{"formula": "Ba₂IrGaN", "sg": "P4/mmm, tetragonal", "xc": "r2SCAN meta-GGA", "unit cell dimension a [Å]": 5.869, "c-axis lattice parameter [Å]": 3.748}
{"formula": "Ti₈Mn₂Co₃Rh₃", "sg": "I4/mmm, tetragonal", "xc": "DFT (PBEsol)", "calculated band-gap energy [eV]": 0.00}
{"formula": "ordered Mg₀.₅Cd₀.₅S₀.₅Te₀.₅", "sg": "I2₁2₁2₁, orthorhombic", "case": "neutral S monovacancy, 32-atom cell, from the pure elements", "xc": "HSE06 hybrid DFT", "remark": "doubtful: it includes the strain energy of another functional's geometry", "E_form [eV]": 3.33}
{"formula": "ScPdAuAg", "sg": "I4̄m2, tetragonal", "case": "neutral Au on the Sc site, 32-atom cell, from the pure elements", "xc": "r2SCAN+SOC", "remark": "doubtful: it includes the strain energy of another functional's geometry", "E_form [eV]": 2.05}
{"formula": "Ti3Cu2Ga", "sg": "P4/mmm", "case": "(101) surface, 10.8 Å film", "xc": "r2SCAN meta-GGA", "E_vac − EF [eV]": 3.98}
{"formula": "AgGa₂Se₄", "sg": "I4̄, tetragonal", "case": "Al substitutional on Ga (site 1 of 2), 1 in 10", "xc": "r2SCAN meta-GGA", "remark": "doubtful: it relaxed to a cell whose proportions differ from the given one's by over 8%", "DOS within ~0.4 eV of EF [states/eV per atom]": 0.593}
{"formula": "Ta₂AuAl", "sg": "Immm, orthorhombic", "case": "Li substitutional on Au, 1 in 9", "xc": "SevenNet-l3i5 (machine-learned potential)", "substitution energy E_sub [eV]": 1.48}
{"formula": "Nb₄W₃Mo₄", "sg": "C2/m, monoclinic", "case": "(110) face, 13.3 Å film", "xc": "DFT (PBEsol)", "E_vac − EF [eV]": 4.34}
{"formula": "Y₆In₂NO", "sg": "Fm3̄m, cubic", "case": "S substitutional on N, 25% S", "xc": "DFT (PBEsol)", "DOS within ~0.4 eV of EF [states/eV per atom]": 0.479}
{"formula": "MnFe₆Ga", "sg": "P6̄m2, hexagonal", "xc": "DFT (PBEsol)", "remark": "doubtful", "DOS within ~0.4 eV of EF [states/eV per atom]": 1.027, "DOS spin polarization near EF [%]": 1.51, "largest on-site spin moment [μB]": 2.490}
{"formula": "ThAu2In", "sg": "Fm-3m", "case": "(110) surface, 12.5 Å film", "xc": "rev-vdW-DF2", "E_vac − EF [eV]": 4.24}
{"formula": "V₂Ni₁₃", "sg": "P1̄, triclinic", "case": "(100) face, 8.5 Å film", "xc": "HISS", "remark": "doubtful: it includes the strain energy of another functional's geometry", "surface energy per unit area [J/m2]": 2.49}
{"formula": "Pd₂NiZn", "sg": "Fm3̄m, cubic", "case": "Pt substitutional on Pd, 1 in 16", "xc": "r2SCAN meta-GGA", "remark": "doubtful: the cells may be in different spin or electronic states, so their differences needn't come from the stated change", "substitution energy E_sub [eV]": -0.38}
{"formula": "MgNi5", "case": "(010) film, about 11 Å thick, with Pt for the outermost Ni", "xc": "HSE06 hybrid DFT", "calculated band-gap energy [eV]": 0.00}
{"formula": "Sc2Ni6Si", "sg": "P-3m1", "case": "(0001) surface, 5.3 Å film", "xc": "HSE06 hybrid DFT", "remark": "doubtful: it includes the strain energy of another functional's geometry", "surface energy per unit area [J/m2]": 1.52}
{"formula": "CmAs", "sg": "Fm3̄m, cubic", "case": "(001) face, 14.5 Å film", "xc": "HSE06 hybrid DFT", "E_vac − EF [eV]": 3.99}
{"formula": "Y₃AgAl₃Ge₂", "sg": "P6̄2m, hexagonal", "xc": "BEEF-vdW", "calculated band-gap energy [eV]": 0.00}
{"formula": "FeIn₂O₄", "sg": "I4₁/amd, tetragonal", "xc": "DFT (PBEsol)", "unit cell dimension a [Å]": 6.330, "c-axis lattice parameter [Å]": 8.955}
{"formula": "ordered SnNi₂Se₀.₅S₂.₅", "sg": "Cm, monoclinic", "xc": "DFT (PBEsol)", "crystallographic density Dx [g/cm3]": 5.900, "mean nearest-neighbour distance [Å]": 2.307, "unit cell dimension a [Å]": 11.91, "b-axis length [Å]": 6.727, "c-axis lattice parameter [Å]": 4.998, "lattice angle β of the conventional cell [deg]": 90.76}
{"formula": "ordered InAs₀.₂Sb₀.₈", "sg": "R3̄m, rhombohedral", "xc": "HSE06 hybrid DFT", "DOS within ~0.2 eV of EF [states/eV per atom]": 0.527}
{"formula": "W2SSe3", "sg": "Pmm2", "xc": "r2SCAN+D3(BJ)", "unit cell dimension a [Å]": 3.263, "b-axis length [Å]": 12.95, "c-axis lattice parameter [Å]": 5.651}
{"formula": "ordered NiGe₀.₅Si₀.₅", "sg": "P2₁/m, monoclinic", "case": "(001) face, 17.0 Å film", "xc": "DFT (PBEsol)", "surface energy per unit area [J/m2]": 1.64}
{"formula": "Ti2CoGa", "sg": "P4/mmm", "xc": "r2SCAN+rVV10", "formation energy from the elements [eV/atom]": -0.37}
{"formula": "Nb₂CrRu", "sg": "P4/mmm, tetragonal", "xc": "DFT (PBEsol)", "formation energy from the elements [eV/atom]": -0.17}